First-principles data

Formula & Symmetry & Case & Theory & Remark & Result \\
\hline
O-loss channel forming Nb(NH₂)₂⁻ in DEA to gaseous NbO(NH₂)₂ & - & - & PBE0-D3(BJ)//ωB97X-D3(BJ) & not checked against measurements & 0 K thermochemical limit for the reaction 7.32 eV \\
H-covered Si₀.₇₅Ge₀.₂₅(001) 2×1 surface, epitaxially strained by −1.0% to match Si & - & reaction PH3(g) + H* → PH2* + H2(g) (exchange with a surface group; the two bonds swap partners) at a surface Si atom, 2.36 nm² cell & transition-state theory on RPBE//r2SCAN+rVV10 & not checked against measurements; one random arrangement of the alloy & log10 r (r in s⁻¹ per free site), from the gas phase at 1 Torr and 400 °C -14.1; log10 r (r in s⁻¹ per free site), from the gas phase at 1 Torr and 600 °C -10.1; log10 r (r in s⁻¹ per free site), from the gas phase at 1 Torr and 800 °C -7.6; log10 r (r in s⁻¹ per free site), from the gas phase at 1 Torr and 1000 °C -5.8 \\
reaction of [Ti(OH)₄(H₂O)₂] with C₃H₇NO₃ in water to give [Ti(C₃H₆NO₃)(OH)₃(H₂O)] and 2 H₂O & - & ligand, in any protonation state: L-serinate & r2SCAN-D4/SMD//B3LYP-D4 with 12 explicit outer waters & not checked against measurements, and ωB97M-V/SMD's mean absolute error on binding constants is 1.8 log units & log_10 K (25 °C) 6.4 \\
Sn-substitutional Ag in freestanding ML 1T-SnS₂ & - & - & r2SCAN+rVV10 + spin-orbit coupling & the same atoms are lower as another defect; such values missed their lab check & (+/2+) charge transition level above the VBM -0.60 eV; (+/2+) charge transition level below the CBM 2.56 eV; ε(+2/+1) − E_vac -7.71 eV; (0/+) charge transition level above the VBM 0.29 eV; (0/+) charge transition level below the CBM 1.67 eV; ε(+1/0) − E_vac -6.82 eV \\
second transition state in the aqueous oxidation of the Ge-H bond of Ge(GeH3)F2-H (a cluster model of germanium) by H2O2 & - & 3 further explicit waters, etchant at 1 mol/L, multistep oxidation; at this point: H-O forms, Ge-H breaks and O-O breaks & B3LYP-D4/C-PCM & - & germanium–hydrogen separation along the bond to the leaving group 1.617 Å; imaginary frequency magnitude 738 cm-1 \\
cubic carbon (C) & Fd-3m & Feᵢ & hybrid DFT (HSE06) & a lower state may be missing; less sure for a partly filled d or f shell; a charge may not be stable; the host's gap may be too narrow; this method missed its lab check & (+/2+) charge transition level above the VBM 0.01 eV; (+/2+) charge transition level below the CBM 5.28 eV \\
monoclinic zirconium(IV) oxide & P2₁/c & C(O), charge +2, spin 1, on the O site with 3 Zr at a mean 2.09 Å, about C1 symmetry, nucleus: Zr with 6 O at 2.03 to 2.32 Å and 1 C at 2.44 Å, 2.44 Å from the atom with the most spin & DD-PBE0 on HSE06 geometries & this charge is never the stable one; the ground state is unsure; the isotropic part lacks core polarization & anisotropic component (A∥ − A_iso)/2 of the ⁹¹Zr hyperfine tensor -5.43 MHz \\
a-InGaO (In:Ga = 1:1) & - & Ga atom (bonded to 4 O; 3.56 Å from the defect) at interstitial H (charge -1; as a hydroxyl; nearest metals Ga at 2.4 Å, In at 2.6 Å, Ga at 2.9 Å, Ga at 3.0 Å and Ga at 3.1 Å) & HSE06 on r2SCAN geometries & such values missed their lab check; a learned potential made the glass; metals trap two of the electrons, and in HSE06 such forms are almost never as stable as charge +1; includes a lasting rearrangement of the glass & ⁷¹Ga C_Q 16.7 MHz \\
a-GaZnO (Ga:Zn = 1:1) & - & O atom (bonded to 1 Ga and 3 Zn; 3.00 Å from the defect) at an O vacancy holding one H (charge -1; as H on metal; the missing O was bonded to 2 Ga and 2 Zn; nearest metals Ga at 1.3 Å, Zn at 1.8 Å, Zn at 2.1 Å, Zn at 3.2 Å and Zn at 3.4 Å) & DFT (r2SCAN) & not checked against measurements; a learned potential made the glass; metals trap two of the electrons, and in HSE06 such forms are almost never as stable as charge +1; without the cell's charged background, about 0.2 eV higher per unit of positive charge; with the core hole its sign may differ & initial-state O 1s core-level binding energy shift relative to the O average in the defect-free film -0.36 eV; O 1s binding energy shift without final-state effects, relative to the same atom in the absence of the defect -0.16 eV \\
acetylacetone (enol) adsorbed on aminated monoclinic HfO2(001), with 3.8 bridging NH2 and 3.8 bridging OH per nm² & - & coverage 0.95 per nm², intact & r2SCAN+rVV10 & the surface is metastable, as it has a lower form; at best metastable, as a reacted form is lower in r2SCAN+rVV10 & q_ads (Bader, net) -0.01 e; change in vacuum level on adsorption -0.95 eV \\
reaction of [CrF₂(H₂O)₄]⁺ with F⁻ in water to give dissolved [CrF₃(H₂O)₃] and H₂O & - & - & LC-ωPBE-D3(BJ)/SMD//B3LYP-D4 with no outer waters & the same calculation in ωB97M-V/SMD missed its lab check; the method's mean absolute error on like measurements is 8.8 log units; a structure keeps a stray imaginary mode & log₁₀ K_bind (25 °C) 16.4 \\
non-polar orthorhombic (Pbcn) Hf0.5Zr0.5O2 with Nb on 12.5% of the cation sites and N on 6.25% of the anion sites & - & stress-free, one quasi-random Hf14Zr14Nb4O60N4 cell & HSE06 on r2SCAN+rVV10 geometries & not checked against measurements & calculated VBM–CBM gap (counting any defect levels) 4.45 eV \\
OH-terminated amorphous Al₂O₃ (7.2 OH nm⁻²) & - & reaction O-[C4H12NSi]* + WCl5 → O-WCl4* + [C4H12NSi]Cl at a full inhibitor layer of bis(dimethylamino)dimethylsilane (bound by SiMe2(NMe2)2 + H* → SiC4H12N* + C2H7N; 1.8 per nm²), 1.11 nm² cell, gas at 10 Pa & transition-state theory on rev-vdW-DF2//r2SCAN+rVV10 & not checked against measurements; from a constrained structure, not a true saddle; one patch of a glass that a learned potential made; the slab has a lower form; the true top may be higher; with estimated vibrations & Arrhenius E_a of the reaction from the adsorbed state at 400 °C 0.48 eV; base-10 logarithm of the unimolecular rate constant from the adsorbed state in s⁻¹ at 400 °C 9.6; base-10 logarithm of the reverse rate coefficient in s⁻¹ at 400 °C 7.8; log10 of the fraction of impinging molecules that react at 400 °C -3.8 \\
the reaction HCOOH* → CHOH* + O* on Ru(10-11) & - & - & rev-vdW-DF2 & this method missed its lab check & activation energy from the adsorbed reactant 0.57 eV; transition-state energy referenced to the vapour-phase reactant -0.51 eV \\
trivalent Si center back-bonded to two N atoms and one O atom near the Si(001)/Si₂N₂O interface & - & 3.5 Å into the amorphous Si2N2O from interface 1, Fermi level at the VBM of Si, against H2 molecules & hybrid DFT (HSE06) & one site in one model; not checked against measurements & E_form(q = +1) with respect to the H-passivated site 2.26 eV; E_form(q = 0) with respect to the H-passivated site 1.81 eV; E_form(q = -1) with respect to the H-passivated site 3.17 eV \\
α-cristobalite SiO₂(101) with a single-silanol density of 4.9 nm⁻² & - & band of the Si-O stretch of O bonded to Hf and Si (mixed with the Hf-O stretch of O bonded to Hf and Si; one mode per cell) at the reacting site after the step O-H* + HfBr4 → O-HfBr3* + HBr, 1.6 nm² cell & r2SCAN+rVV10 & the product may have lower forms & average bond length for the stretching mode 1.621 Å; Cartesian force constant of the bonded pair projected onto the bond axis 22.9 eV/Å²; assigned motion's contribution to the vibrational band 52 % \\
NHNH adsorbed on the Mo (321) facet & - & - & rev-vdW-DF2 & this method missed its lab check & adsorption energy E_ads (negative = bound) -3.59 eV; formation energy with NH₃(g) and H₂(g) as reference states -0.34 eV \\
gas-phase reaction BCl2(OMe) → BCl2 + OMe & - & - & a collision-limit estimate on CCSD(T)//PBE0-D3(BJ) & not checked against measurements & log₁₀ of the upper-bound high-pressure-limit rate coefficient in s⁻¹ at 200 °C -43.9; log₁₀ of the upper-bound high-pressure-limit rate coefficient in s⁻¹ at 300 °C -32.9; log₁₀ of the upper-bound high-pressure-limit rate coefficient in s⁻¹ at 400 °C -25.3 \\
reactant-side complex (gas-phase oxidative addition, RhCl(PF₃) + H₂O → RhH(OH)Cl(PF₃)) & - & triplet & PBE0-D3(BJ)//ωB97X-D3(BJ) & not checked against measurements & relative enthalpy ΔH at 298 K (isolated reactants taken as zero) -56.6 kJ mol⁻¹ \\
oxygen interstitial in a-InGaZnO₄ & - & at a site where it rests at charge 0 as a peroxide ion, with O bonded to Ga at 1.91 Å, In at 2.13 Å, and O bonded to In at 2.19 Å, In at 2.33 Å & HSE06 (relaxed in HSE06) & a learned potential made the glass; not checked against measurements, and a related check on crystals missed; the RPA puts such levels lower in energy; one site in one model; includes a lasting rearrangement of the glass & (2−/0) charge transition level below the CBM 1.03 eV \\
B31 nickel monosilicide & - & - & TASK & not checked against measurements & spin-summed Fermi surface area 24.1 Å⁻²; average carrier speed at the Fermi level 7.95 ×10⁵ m/s; N(E_F) 0.233 states/(eV atom) \\
clean (100) surface of TiN & - & reaction Mo(NtBu)2(NMe2)2 → Mo(NtBu)2(NMe2)* + NMe2* (Mo(NtBu)2(NMe2)2 = bis(tert-butylimido)bis(dimethylamido)molybdenum) at a full inhibitor layer of ethanol (bound by EtOH → C2H5O* + ½ H2; 6.7 per nm²), less one molecule per cell,, 1.78 nm² cell & r2SCAN+rVV10 & - & TS bond length of the reacting Mo–N pair 2.87 Å; TS bond length of the reacting N–Ti pair 2.29 Å \\
the reaction AlHI2* → AlHI* + I* on Al/Rh-terminated RhAl(110) & - & - & harmonic transition-state theory on RPBE//rev-vdW-DF2 & - & log10 of the reactive sticking coefficient at 300 °C 0.0 \\
clean silicon (001) 2×1 surface with SB steps of the rebonded type & - & reaction SiH2Cl2(g) → SiHCl2* + H* (dissociative adsorption) at two neighbouring rebonded atoms at a step's foot (bare Si and bare Si), 4.73 nm² cell & HSE06-D3(BJ)//r2SCAN+rVV10 & not checked against measurements; a structure isn't fully relaxed; the steps were kept buckled, though a level form with spins is lower in some methods & energy of the product relative to the separated reactants -2.67 eV \\